| Compound | Case | Functional | Remark | Lower limit of the common logarithm of the Ru(0001)-to-SiO2 uptake-rate ratio at 150 °C | Maximum log10 ratio of uptake rates, Ru(0001) over SiO2, at 150 °C (upper bound) |
|---|---|---|---|---|---|
| bare Ru(0001) vs. a-SiO2 (4.1 OH/nm²) | initial uptake of RuO4 after the inhibitor CF3COOH (100 Pa; a layer with a one-molecule gap in each cell wherever it stays), p_precursor = 10 Pa | transition-state theory on r2SCAN+rVV10 (no better than guessing on published processes) | this method missed its lab check on sticking probabilities; first steps on ideal surfaces, not a film's selectivity; one patch of a glass that a learned potential made; the limits are for a further step that takes 1 s or no time; the slab has a lower form; this approach missed its lab check on selectivity | 2.0 | 14.1 |